{"compound": "a-SiO2 functionalized with OH at 4.1 groups/nm²", "system": "O atom (in a molecule with no bond to the surface; bonded to C; accepting 2 H bonds from O) of intact adsorbed benzaldehyde, surface coverage 0.69 nm⁻²", "method": "r²SCAN ΔSCF on r²SCAN+rVV10 geometries", "remark": "not checked against measurements; one small patch, and a learned potential made the glass; the surface is metastable, as it has a lower form; at best metastable, as a reacted form is lower", "core-level O 1s binding-energy shift (relative to O bonded to C in gaseous benzaldehyde) [eV]": 0.63, "initial-state part of the O 1s shift (relative to O bonded to C in gaseous benzaldehyde) [eV]": 1.51, "final-state (screening) part of the O 1s shift (relative to O bonded to C in gaseous benzaldehyde) [eV]": -0.88}
{"compound": "Si0.5Ge0.5(100) with every Si–Ge dimer saturated by OH (on Si) and H (on Ge), adjacent dimers in a row oppositely oriented", "system": "O atom (bonded to 2 Si of the surface; one of 3 alike) of reacted O3 (split into 3 × O (on Si)), surface coverage 0.82 nm⁻²", "method": "r²SCAN ΔSCF on r²SCAN+rVV10 geometries", "remark": "not checked against measurements; one random arrangement of the alloy; other products may be lower", "ΔBE(O 1s) vs. O bonded to O in O3(g) [eV]": -6.26, "initial-state O 1s CLS vs O bonded to O in O3(g) [eV]": -3.36, "screening contribution to the O 1s binding energy shift vs. O bonded to O in gaseous O3 [eV]": -2.90}
{"compound": "bare Mo(110)", "system": "O atom (in CO; bonded to C, and to 2 Mo of the surface) of the adsorbed product of the step CoCp(CO)2 → Co(C5H5)(CO)* + CO*, coverage 0.89 per nm²", "method": "PBEsol ΔSCF on r²SCAN+rVV10 geometries", "remark": "not checked against measurements; the product may have lower forms", "core-level O 1s binding-energy shift (relative to O bonded to C in gaseous CoCp(CO)2, after adding the adsorbate-free surface's work function) [eV]": -2.50}
{"compound": "amorphous HfO2 on single-layer MoS2", "system": "O atom (bonded to 1 H at 0.96 Å and 3 Hf at 2.17 to 2.61 Å; 1.3 Å into the amorphous HfO2 from the interface) in a stack", "method": "HSE06 ΔSCF on HSE06+D3(BJ) geometries", "remark": "atoms' shifts narrowly missed their lab check; one small model of the interface", "O 1s XPS peak shift towards higher binding energy from the average position inside the amorphous HfO2 [eV]": 1.22}
{"compound": "amorphous oxide with a metal composition of In:Ga:Zn = 3:1:1", "system": "O atom (of a hydroxyl; neighbours Zn at 1.99 Å (which has 4 O), In at 2.13 Å (5 O), Zn at 2.41 Å (5 O); H at 1.000 Å; 1.0 Å from the defect) at interstitial H (charge +1; as a hydroxyl; nearest metals Zn at 2.4 Å, Zn at 2.4 Å, In at 2.6 Å, Zn at 2.8 Å and Zn at 2.9 Å)", "method": "HSE06 ΔSCF on r²SCAN geometries", "remark": "a learned potential made the glass; without the cell's charged background, about 0.2 eV higher per unit of positive charge", "O 1s BE shift vs. mean O BE of the defect-free film [eV]": 1.37}
{"compound": "amorphous oxide with a metal composition of In:Ga:Zn = 1:1:2", "system": "O atom (neighbours Ga at 1.86 Å (which has 4 O), Zn at 1.91 Å (4 O), In at 2.13 Å (3 O); 3.41 Å from the defect) at an O vacancy (charge 0; the missing O was bonded to 1 In, 1 Ga and 2 Zn; nearest metals In at 1.5 Å, Zn at 2.2 Å, Zn at 2.3 Å, Ga at 2.7 Å and Zn at 3.5 Å)", "method": "HSE06 ΔSCF on r²SCAN geometries", "remark": "not checked against measurements; a learned potential made the glass", "O 1s BE shift vs. mean O BE of the defect-free film [eV]": -0.49}
{"compound": "amorphous Al2O3 on single-layer MoS2", "system": "O atom (bonded to 1 H at 0.95 Å and 2 Al at 1.77 to 1.98 Å; 3.0 Å from the defect's centre; 2.2 Å into the amorphous Al2O3 from the interface) at an O dangling bond (backed by one Al) with F in place of the O (charge 0; 0.8 Å into the amorphous Al2O3 from the interface) in a stack", "method": "PBEsol ΔSCF on HSE06+D3(BJ) geometries", "remark": "atoms' shifts narrowly missed their lab check; one small model of the interface", "O 1s chemical shift relative to the same atom in the absence of the defect [eV]": 0.56, "O 1s chemical shift due to initial-state effects, relative to the same atom in the defect-free system [eV]": 0.43, "screening part of the defect-induced O 1s core-level shift (same atom, with vs. without the defect) [eV]": 0.13}
{"compound": "(0001) Al0.25Ga0.75N capped with Al2O3", "system": "O atom (bonded to 2 Al at 1.69 to 1.74 Å with an angle of 130°; 3.0 Å from the defect's centre; 1.2 Å into the amorphous Al2O3 from the interface at the N face (000-1) of Al0.25Ga0.75N) at an O vacancy (charge +2; 3.9 Å into the amorphous Al2O3 from the interface at the N face (000-1) of Al0.25Ga0.75N) in a stack", "method": "HSE06 ΔSCF", "remark": "atoms' shifts narrowly missed their lab check; one small model of the interface; the glass has partly ordered; includes a wider rearrangement of the stack; atoms move off their sites", "O 1s chemical shift relative to the same atom in the absence of the defect [eV]": -1.31}